Simulation summary

Q: What does r2SCAN meta-GGA give for CsGeSbI6 [P312] (on the lattice of TlGeSbI6)?
A: The one-third of the trace of the high-frequency dielectric tensor is 5.172 and the n_avg (long-wavelength limit, mean over directions) is 2.274.

Q: What does rVV10 give for Br₄I₃Cl [Imm2, orthorhombic]?
A: The ΔEf is -0.45 eV per atom.

Q: What does OFR2 give for NbMo₂ intermetallic [Cmcm, orthorhombic]?
A: The atomic volume is 16.1 Å³ per atom.

Q: What does r²SCAN+D3(BJ) give for Ta₃RuCd₂ intermetallic [P4/mmm, tetragonal]?
A: The density of electronic states g(E) within roughly 0.2 eV on either side of the Fermi level is 0.787 states/eV per atom.

Task: estimate the GAM result for Al₆GaN₃As₄ [R3m, rhombohedral].
Answer: atomic volume 17.9 Å³ per atom

Task: estimate the r²SCAN+rVV10 result for Sn2CuO2Cl2 [C2/m].
Answer: frequency of the lowest Γ-point optical mode (negative values denote imaginary frequencies) 28.43 cm^-1

Task: estimate the HSE06 hybrid DFT result for Zr3TiO8 [P-43m] (+0.8% biaxial strain in the (001) plane).
Answer: calculated bandgap 5.12 eV

Q: What does DFT (PBEsol) give for the hafnium tin oxide HfSnO₄ [Pmn2₁, orthorhombic]?
A: The θD^el is 474.8 K.

Q: What does BLYP give for ordered KLiS₀.₅Se₀.₅ [P4mm, tetragonal]?
A: The ΔEf is -1.45 eV per atom.

Task: estimate the rVV10 result for Sn₂ZrS₃Se₃ [P3m1, trigonal] (at p = 2 GPa).
Answer: atomic volume 23.8 Å³ per atom

Task: estimate the AM05 result for TaFeNi₂ intermetallic [I4/mmm, tetragonal].
Answer: density of electronic states g(E) within roughly 0.4 eV on either side of the Fermi level 0.808 states/eV per atom, spin polarisation in the vicinity of the Fermi level -50.36 % and maximum site-projected spin moment 1.750 μ_B

Q: What does r2SCAN meta-GGA give for TaNbW6 [P4/mmm]?
A: The ΔEf is -0.08 eV per atom.

Q: What does DFT (PBEsol) give for Ba₂Mg₂As₂O [I4/mmm, tetragonal]?
A: The ΔEf is -1.46 eV per atom.

Task: estimate the HISS+SOC result for HfZrCSb [P63mc].
Answer: calculated bandgap 0.00 eV

Task: estimate the r2SCAN meta-GGA result for Ta₂HfAsP₂ [Amm2, orthorhombic].
Answer: ρ(300 K) 55.5 μΩ-cm

Q: What does HSE06 hybrid DFT give for Ag₂AsS₃ [Imm2, orthorhombic] (remark: doubtful: it relaxed to a cell whose proportions differ from the given one's by over 8%)?
A: The frequency of the lowest Γ-point optical mode (negative values denote imaginary frequencies) is 40.92 cm^-1.

Task: estimate the r2SCAN meta-GGA result for ordered Sc₀.₇₅In₀.₂₅N [Cmmm, orthorhombic] (+1.5% (001) biaxial strain).
Answer: longest N bond length in the first coordination shell 2.377 Å and perpendicular strain ε⊥ along the (001) normal -0.685 %

Q: What does DFT (PBEsol) give for ordered Ga₂.₅Al₁.₅N₃As [P3m1, trigonal]?
A: The density of electronic states g(E) within roughly 0.4 eV on either side of the Fermi level is 0.141 states/eV per atom.

Task: estimate the OFR2 result for Ti3NbAl2C2 [P3m1].
Answer: ΔEf -0.77 eV per atom

Q: What does HSE06 hybrid DFT give for LiTiPdGa intermetallic [F4̄3m, cubic]?
A: The me* is 1.68 m_e.

Q: What does HISS give for AuSn [Pm-3m] (remark: doubtful: it includes the strain energy of another functional's geometry)?
A: The relative energy vs. the P63/mmc polymorph is 210.7 meV per atom.

Task: estimate the PET-OMat-S (machine-learned potential) result for Ti₂Al intermetallic [P6̄2m, hexagonal].
Answer: ΔEf -0.24 eV per atom

Task: estimate the HLE16 result for BaZrN₂O₈ [P3̄m1, trigonal] (remark: doubtful).
Answer: me* 1.02 m_e

Q: What does B3LYP give for Mg₂BN₂I [C2/c, monoclinic]?
A: The atomic volume is 16.9 Å³ per atom.

Q: What does PET-OMat-S (machine-learned potential) give for NaCl-type gallium(III) nitride (+4.5% (110) biaxial strain)?
A: The frequency of the lowest Γ-point optical mode (negative values denote imaginary frequencies) is -172.2 cm^-1.

Q: What does r2SCAN meta-GGA give for SnPbGeCSi₈ [P1, triclinic]?
A: The ΔEf is 0.24 eV per atom.

Task: estimate the DFT (PBEsol) result for Ba2Ni2Pt [P-3m1].
Answer: density of electronic states g(E) within roughly 0.4 eV on either side of the Fermi level 0.881 states/eV per atom, Voigt–Reuss–Hill shear modulus 11.24 GPa, VRH Young's modulus 30.35 GPa, elastic stiffness c11 112.0 GPa, elastic stiffness c12 51.38 GPa and elastic stiffness c13 5.93 GPa

Q: What does HSE06+D3(BJ) give for pyrophyllite dehydroxylate (Al₂Si₄O₁₁) (uniaxial strain ∥ [010]: +0.75%)?
A: The frequency of the lowest Γ-point optical mode (negative values denote imaginary frequencies) is 86.78 cm^-1.

Q: What does evGW@r²SCAN give for InGa2Al2P5 [Cm]?
A: The calculated bandgap is 2.42 eV.

Task: estimate the HSE06 hybrid DFT result for Ba₄Mg₂CuAuSn₄ [Imm2, orthorhombic].
Answer: ΔEf -0.57 eV per atom

Q: What does HSE06 hybrid DFT give for Ag4S3O3 [P1] (-2% biaxial strain in the (100) plane)?
A: The calculated direct band gap is 1.015 eV.

Q: What does DFT (PBEsol) give for Ga₂AlBSb₄ [P4̄2m, tetragonal]?
A: The atomic volume is 25.8 Å³ per atom.